First-principles data

Ag on the Si site in alpha-quartz silica (space group P3_221, #154) (μ_tot(q = -1) = 0 μB, μ_tot(q = -2) = 1 μB) was studied in r2SCAN (remark: a lower electronic state was found; such values missed their lab check), where its Franck–Condon relaxation energy in charge state -1 after a vertical transition from charge state -2 equals 0.95 eV, its Huang–Rhys factor on the q = -1 potential energy surface, starting from the q = -2 structure equals 49, its ħΩ (charge -1, -1/-2 configuration coordinate) equals 13 meV, its Franck–Condon relaxation energy in charge state -2 after a vertical transition from charge state -1 equals 1.38 eV, its Huang–Rhys factor on the q = -2 potential energy surface, starting from the q = -1 structure equals 71 and its ħΩ (charge -2, -1/-2 configuration coordinate) equals 15 meV.
C on the N site neighboring a missing Al atom in w-aluminum nitride (μ_tot(q = +3) = 1 μB, μ_tot(q = +2) = 0 μB) was studied in r2SCAN (remark: it has rearranged away from the named sites; the same atoms are lower as another defect; an unsure charge correction; such values missed their lab check), where its Franck–Condon relaxation energy in charge state +3 after a vertical transition from charge state +2 equals 0.75 eV, its Huang–Rhys factor on the q = +3 potential energy surface, starting from the q = +2 structure equals 16, its ħΩ (charge +3, +3/+2 configuration coordinate) equals 38 meV, its Franck–Condon relaxation energy in charge state +2 after a vertical transition from charge state +3 equals 1.14 eV, its Huang–Rhys factor on the q = +2 potential energy surface, starting from the q = +3 structure equals 22 and its ħΩ (charge +2, +3/+2 configuration coordinate) equals 48 meV.
Ta at an interstitial site in wurtzite gallium nitride (μ_tot(q = +5) = 0 μB, μ_tot(q = +4) = 1 μB) was studied in HSE06 (remark: the same atoms are lower as another defect; an unsure charge correction; such values missed their lab check), where its Franck–Condon relaxation energy in charge state +5 after a vertical transition from charge state +4 equals 0.71 eV, its Huang–Rhys factor on the q = +5 potential energy surface, starting from the q = +4 structure equals 23, its ħΩ (charge +5, +5/+4 configuration coordinate) equals 26 meV, its Franck–Condon relaxation energy in charge state +4 after a vertical transition from charge state +5 equals 0.78 eV, its Huang–Rhys factor on the q = +4 potential energy surface, starting from the q = +5 structure equals 25 and its ħΩ (charge +4, +5/+4 configuration coordinate) equals 27 meV.
Vanadium on the Si site neighboring H at an interstitial site in 4H-silicon carbide (at the k site of Si, total magnetic moment 1 μ_B for q = +1 and 2 μ_B for q = 0) was studied in DD-r2SCAN (remark: such values missed their lab check), where its Franck–Condon relaxation energy in charge state +1 after a vertical transition from charge state 0 equals 0.50 eV, its Huang–Rhys factor on the q = +1 potential energy surface, starting from the q = 0 structure equals 13, its ħΩ (charge +1, +1/0 configuration coordinate) equals 33 meV, its Franck–Condon relaxation energy in charge state 0 after a vertical transition from charge state +1 equals 0.52 eV, its Huang–Rhys factor on the q = 0 potential energy surface, starting from the q = +1 structure equals 15 and its ħΩ (charge 0, +1/0 configuration coordinate) equals 30 meV.
Within HSE06, Zn on Al's site in α-Al2O3 (space group R-3c) (net spin 1 μB at charge 0 and 0 μB at charge -1) (remark: such values missed their lab check) is found to have a Franck–Condon relaxation energy in charge state 0 after a vertical transition from charge state -1 of 0.78 eV, a Huang–Rhys factor on the q = 0 potential energy surface, starting from the q = -1 structure of 11, a ħΩ (charge 0, 0/-1 configuration coordinate) of 51 meV, a Franck–Condon relaxation energy in charge state -1 after a vertical transition from charge state 0 of 0.90 eV, a Huang–Rhys factor on the q = -1 potential energy surface, starting from the q = 0 structure of 13 and a ħΩ (charge -1, 0/-1 configuration coordinate) of 56 meV.
Within r2SCAN, Al on Si's site next to interstitial H in beta-Si3N4 (space group P63/m) (net spin 0 μB at charge 0 and 1 μB at charge -1, in a metastable form at charge 0) (remark: a lower electronic state was found; one charge is never the lowest (negative U); from an extrapolated curve; such values missed their lab check) is found to have a Franck–Condon relaxation energy in charge state -1 after a vertical transition from charge state 0 of 2.42 eV.
Within HSE06, Ti on Zr's site in monoclinic ZrO2 (space group P21/c) (net spin 1 μB at charge -1 and 2 μB at charge -2) (remark: from an extrapolated curve; such values missed their lab check) is found to have a Franck–Condon relaxation energy in charge state -2 after a vertical transition from charge state -1 of 0.71 eV and a Huang–Rhys factor on the q = -2 potential energy surface, starting from the q = -1 structure of 12.
Within HSE06, Si on the Ga site neighboring a missing Ga atom in IGZO (InGaZnO4) (space group P2/m, #10) (ordered cation arrangement, net magnetization 1 μB (q = -1), 0 μB (q = -2), local-minimum rather than ground-state structure for q = -1) (remark: one charge is never the lowest (negative U); such values missed their lab check) is found to have a Franck–Condon relaxation energy in charge state -1 after a vertical transition from charge state -2 of 0.78 eV, a Huang–Rhys factor on the q = -1 potential energy surface, starting from the q = -2 structure of 26, a ħΩ (charge -1, -1/-2 configuration coordinate) of 23 meV, a Franck–Condon relaxation energy in charge state -2 after a vertical transition from charge state -1 of 1.14 eV, a Huang–Rhys factor on the q = -2 potential energy surface, starting from the q = -1 structure of 34 and a ħΩ (charge -2, -1/-2 configuration coordinate) of 29 meV.
Within r2SCAN, Si on the Hf site in hafnium oxide (HfO2) (space group Pca2_1, #29) (μ_tot(q = -1) = 1 μB, μ_tot(q = -2) = 0 μB) (remark: such values missed their lab check) is found to have a Franck–Condon relaxation energy in charge state -1 after a vertical transition from charge state -2 of 1.27 eV, a Huang–Rhys factor on the q = -1 potential energy surface, starting from the q = -2 structure of 30, a ħΩ (charge -1, -1/-2 configuration coordinate) of 38 meV, a Franck–Condon relaxation energy in charge state -2 after a vertical transition from charge state -1 of 0.93 eV, a Huang–Rhys factor on the q = -2 potential energy surface, starting from the q = -1 structure of 23 and a ħΩ (charge -2, -1/-2 configuration coordinate) of 33 meV.
P on O's site in wurtzite ZnO (space group P63mc) (net spin 0 μB at charge +3 and 1 μB at charge +2, in a metastable form at charge +3) was studied in DD-r2SCAN (remark: the same atoms are lower as another defect; a lower electronic state was found; it has rearranged away from the named sites; one charge is never the lowest (negative U); such values missed their lab check), where its Franck–Condon relaxation energy in charge state +3 after a vertical transition from charge state +2 equals 2.56 eV.
Within DD-r2SCAN, Al on the Ge site in quartz-type germanium dioxide (M_tot = 2 μ_B at q = +1, M_tot = 1 μ_B at q = 0, metastable state at q = 0) (remark: such values missed their lab check) is found to have a Franck–Condon relaxation energy in charge state +1 after a vertical transition from charge state 0 of 1.36 eV, a Huang–Rhys factor on the q = +1 potential energy surface, starting from the q = 0 structure of 36, a ħΩ (charge +1, +1/0 configuration coordinate) of 32 meV, a Franck–Condon relaxation energy in charge state 0 after a vertical transition from charge state +1 of 1.67 eV, a Huang–Rhys factor on the q = 0 potential energy surface, starting from the q = +1 structure of 37 and a ħΩ (charge 0, +1/0 configuration coordinate) of 41 meV.
Within DD-r2SCAN, substitutional Sn neighboring Cl at an interstitial site in diamond cubic silicon (space group Fd-3m, #227) (μ_tot(q = +1) = 0 μB, μ_tot(q = 0) = 1 μB) (remark: the pair isn't bound at some charges; from an extrapolated curve; such values missed their lab check) is found to have a Franck–Condon relaxation energy in charge state 0 after a vertical transition from charge state +1 of 0.04 eV and a Huang–Rhys factor on the q = 0 potential energy surface, starting from the q = +1 structure of 3.1.
Ir on the Ti site in rutile (titanium dioxide) (μ_tot(q = -1) = 0 μB, μ_tot(q = -2) = 1 μB) was studied in HSE06 (remark: depends on the cell's size; from an extrapolated curve; such values missed their lab check), where its Franck–Condon relaxation energy in charge state -2 after a vertical transition from charge state -1 equals 0.81 eV and its Huang–Rhys factor on the q = -2 potential energy surface, starting from the q = -1 structure equals 27.
Within HSE06, La on the Zr site neighboring a missing O atom in ordered Hf0.5Zr0.5O2 (space group Pc, #7) (1Hf+2Zr-coordinated O site (mean 2.11 Å), net spin polarization 1 μB in the 0 charge state and 0 μB in the -1 charge state) (remark: such values missed their lab check) is found to have a Franck–Condon relaxation energy in charge state 0 after a vertical transition from charge state -1 of 0.85 eV, a Huang–Rhys factor on the q = 0 potential energy surface, starting from the q = -1 structure of 21, a ħΩ (charge 0, 0/-1 configuration coordinate) of 32 meV, a Franck–Condon relaxation energy in charge state -1 after a vertical transition from charge state 0 of 0.80 eV, a Huang–Rhys factor on the q = -1 potential energy surface, starting from the q = 0 structure of 20 and a ħΩ (charge -1, 0/-1 configuration coordinate) of 31 meV.
Within r2SCAN, Pd on the Ga site in CuAu-I ordered In0.5Ga0.5As (space group P-4m2, #115) (μ_tot(q = 0) = 1 μB, μ_tot(q = -1) = 0 μB) (remark: one charge would lose its carrier to a band; from an extrapolated curve; such values missed their lab check) is found to have a Franck–Condon relaxation energy in charge state 0 after a vertical transition from charge state -1 of 0.11 eV and a Huang–Rhys factor on the q = 0 potential energy surface, starting from the q = -1 structure of 12.
Ir on the Ga site in zinc-blende gallium phosphide (space group F-43m, #216) (μ_tot(q = -1) = 3 μB, μ_tot(q = -2) = 2 μB) was studied in HSE06 (remark: the spin is unsure; such values missed their lab check), where its Franck–Condon relaxation energy in charge state -1 after a vertical transition from charge state -2 equals 0.21 eV, its Huang–Rhys factor on the q = -1 potential energy surface, starting from the q = -2 structure equals 13, its ħΩ (charge -1, -1/-2 configuration coordinate) equals 15 meV, its Franck–Condon relaxation energy in charge state -2 after a vertical transition from charge state -1 equals 0.20 eV, its Huang–Rhys factor on the q = -2 potential energy surface, starting from the q = -1 structure equals 13 and its ħΩ (charge -2, -1/-2 configuration coordinate) equals 14 meV.
Fe on the Hf site in zircon-type hafnium silicate (μ_tot(q = -1) = 5 μB, μ_tot(q = -2) = 4 μB) was studied in HSE06 (remark: such values missed their lab check), where its Franck–Condon relaxation energy in charge state -1 after a vertical transition from charge state -2 equals 0.91 eV, its Huang–Rhys factor on the q = -1 potential energy surface, starting from the q = -2 structure equals 16, its ħΩ (charge -1, -1/-2 configuration coordinate) equals 48 meV, its Franck–Condon relaxation energy in charge state -2 after a vertical transition from charge state -1 equals 0.91 eV, its Huang–Rhys factor on the q = -2 potential energy surface, starting from the q = -1 structure equals 16 and its ħΩ (charge -2, -1/-2 configuration coordinate) equals 47 meV.
Within r2SCAN, H at an interstitial site in α-beryllium oxide (M_tot = 0 μ_B at q = +1, M_tot = 1 μ_B at q = 0, metastable state at q = +1) (remark: one charge is never the lowest (negative U); such values missed their lab check) is found to have a Franck–Condon relaxation energy in charge state +1 after a vertical transition from charge state 0 of 3.70 eV.
The Te self-interstitial in cubic cadmium telluride (μ_tot(q = +2) = 0 μB, μ_tot(q = +1) = 1 μB) was studied in DD-r2SCAN (remark: the same atoms are lower as another defect; such values missed their lab check), where its Franck–Condon relaxation energy in charge state +1 after a vertical transition from charge state +2 equals 1.02 eV.
Within DD-r2SCAN, S on the As site neighboring a missing Ga atom in zinc-blende gallium arsenide (μ_tot(q = -1) = 1 μB, μ_tot(q = -2) = 0 μB) (remark: such values missed their lab check) is found to have a Franck–Condon relaxation energy in charge state -1 after a vertical transition from charge state -2 of 0.12 eV, a Huang–Rhys factor on the q = -1 potential energy surface, starting from the q = -2 structure of 8.9, a ħΩ (charge -1, -1/-2 configuration coordinate) of 13 meV, a Franck–Condon relaxation energy in charge state -2 after a vertical transition from charge state -1 of 0.15 eV, a Huang–Rhys factor on the q = -2 potential energy surface, starting from the q = -1 structure of 11 and a ħΩ (charge -2, -1/-2 configuration coordinate) of 14 meV.
Within HSE06, Li on the Ga site neighboring a missing O atom in monoclinic gallium oxide (Ga site with 4 O neighbours at a mean 1.84 Å and O site with 3 Ga neighbours at a mean 1.91 Å, magnetic moment 1 μ_B at q = +1 and 0 μ_B at q = 0) (remark: such values missed their lab check) is found to have a Franck–Condon relaxation energy in charge state +1 after a vertical transition from charge state 0 of 1.05 eV, a Huang–Rhys factor on the q = +1 potential energy surface, starting from the q = 0 structure of 25, a ħΩ (charge +1, +1/0 configuration coordinate) of 35 meV, a Franck–Condon relaxation energy in charge state 0 after a vertical transition from charge state +1 of 1.37 eV, a Huang–Rhys factor on the q = 0 potential energy surface, starting from the q = +1 structure of 31 and a ħΩ (charge 0, +1/0 configuration coordinate) of 39 meV.
Cl on O's site in cubic Y2O3 (space group Ia-3) (net spin 1 μB at charge 0 and 2 μB at charge -1) was studied in DD-r2SCAN (remark: such values missed their lab check), where its Franck–Condon relaxation energy in charge state 0 after a vertical transition from charge state -1 equals 1.39 eV, its Huang–Rhys factor on the q = 0 potential energy surface, starting from the q = -1 structure equals 36, its ħΩ (charge 0, 0/-1 configuration coordinate) equals 34 meV and its ħΩ (charge -1, 0/-1 configuration coordinate) equals 34 meV.
Ni on La's site in hexagonal La2O3 (space group P-3m1) (net spin 6 μB at charge +3 and 5 μB at charge +2) was studied in HISS (remark: the same atoms are lower as another defect; the spin is unsure; such values missed their lab check), where its Franck–Condon relaxation energy in charge state +3 after a vertical transition from charge state +2 equals 1.11 eV, its Huang–Rhys factor on the q = +3 potential energy surface, starting from the q = +2 structure equals 40, its ħΩ (charge +3, +3/+2 configuration coordinate) equals 23 meV, its Franck–Condon relaxation energy in charge state +2 after a vertical transition from charge state +3 equals 1.22 eV, its Huang–Rhys factor on the q = +2 potential energy surface, starting from the q = +3 structure equals 41 and its ħΩ (charge +2, +3/+2 configuration coordinate) equals 25 meV.
Within HSE06, substitutional Pt in diamond (carbon) (M_tot = 2 μ_B at q = 0, M_tot = 3 μ_B at q = -1, metastable state at q = 0) (remark: such values missed their lab check) is found to have a Franck–Condon relaxation energy in charge state 0 after a vertical transition from charge state -1 of 0.21 eV, a Huang–Rhys factor on the q = 0 potential energy surface, starting from the q = -1 structure of 5.7, a ħΩ (charge 0, 0/-1 configuration coordinate) of 37 meV, a Franck–Condon relaxation energy in charge state -1 after a vertical transition from charge state 0 of 0.19 eV, a Huang–Rhys factor on the q = -1 potential energy surface, starting from the q = 0 structure of 5.5 and a ħΩ (charge -1, 0/-1 configuration coordinate) of 35 meV.
Within HISS, W on In's site in zinc-blende InP (space group F-43m) (net spin 2 μB at charge +1 and 1 μB at charge 0) (remark: such values missed their lab check) is found to have a Franck–Condon relaxation energy in charge state +1 after a vertical transition from charge state 0 of 0.10 eV, a Huang–Rhys factor on the q = +1 potential energy surface, starting from the q = 0 structure of 4.8, a ħΩ (charge +1, +1/0 configuration coordinate) of 18 meV, a Franck–Condon relaxation energy in charge state 0 after a vertical transition from charge state +1 of 0.10 eV, a Huang–Rhys factor on the q = 0 potential energy surface, starting from the q = +1 structure of 4.8 and a ħΩ (charge 0, +1/0 configuration coordinate) of 18 meV.
Within HSE06, antisite Al on the As sublattice in zinc-blende aluminum arsenide (μ_tot(q = +1) = 3 μB, μ_tot(q = 0) = 2 μB) (remark: such values missed their lab check) is found to have a Franck–Condon relaxation energy in charge state +1 after a vertical transition from charge state 0 of 0.29 eV, a Huang–Rhys factor on the q = +1 potential energy surface, starting from the q = 0 structure of 13, a ħΩ (charge +1, +1/0 configuration coordinate) of 21 meV, a Franck–Condon relaxation energy in charge state 0 after a vertical transition from charge state +1 of 0.31 eV, a Huang–Rhys factor on the q = 0 potential energy surface, starting from the q = +1 structure of 12 and a ħΩ (charge 0, +1/0 configuration coordinate) of 24 meV.
Within DD-r2SCAN, La on Ca's site in CaF2 (space group Fm-3m) (net spin 1 μB at charge 0 and 0 μB at charge -1, in a metastable form at charge 0) (remark: such values missed their lab check) is found to have a Franck–Condon relaxation energy in charge state 0 after a vertical transition from charge state -1 of 1.31 eV, a Huang–Rhys factor on the q = 0 potential energy surface, starting from the q = -1 structure of 30, a ħΩ (charge 0, 0/-1 configuration coordinate) of 36 meV, a Franck–Condon relaxation energy in charge state -1 after a vertical transition from charge state 0 of 1.30 eV, a Huang–Rhys factor on the q = -1 potential energy surface, starting from the q = 0 structure of 30 and a ħΩ (charge -1, 0/-1 configuration coordinate) of 36 meV.